Calculated properties

Calculations on Ta10Co10AlGe9 (P-4) (double counting: fixed, bands: r2scan, kelvin: 600, wavelength: 5000) with r²SCAN+DMFT at 600 K with a fixed double counting yield an Eg from paramagnetic DMFT optics of 0.0 eV. Calculations on SrLaGa3O7 (Cmm2) with r2SCAN yield a density of 5.26 g cm⁻³, an energy above the convex hull of competing phases of -13 meV atom⁻¹ and an energy of cohesion of 5.53 eV per atom. As measured, SrLaGa3O7 (P-421m) has a density of 5.25 g/cm³ (single crystal, 298 K, approximate, pink Er-doped crystal, specific gravity). Calculations on Se2S (C2) with r²SCAN+rVV10 yield a bulk modulus of 19 GPa. With r2SCAN, we obtain for the Mg-Ru-Pd-In compound Mg2RuPdIn2 (P42/nnm) an atomic volume of 21 Å³ per atom. Calculations on HfGeS4 (C2/m) with r2SCAN yield an atomic volume of 24 Å³ per atom. With r2SCAN, we obtain for monoclinic cobalt diarsenide a shear modulus of 104 GPa and an elastic modulus of 252 GPa. Calculations on SrCuAsH (P4/nmm) with r²SCAN+rVV10 yield a density of 5.44 g cm⁻³, an energy above the convex hull of competing phases of 60 meV atom⁻¹, an energy of cohesion of 3.52 eV per atom and a density of states at the Fermi energy of 0.44 per eV per atom. Calculations on magnesium tin oxide (MgSn2O5) (C2/c) with HSE06 yield a calculated min. direct gap of 3.92 eV, a density of 5.98 g cm⁻³ and an energy above the convex hull of competing phases of 57 meV atom⁻¹.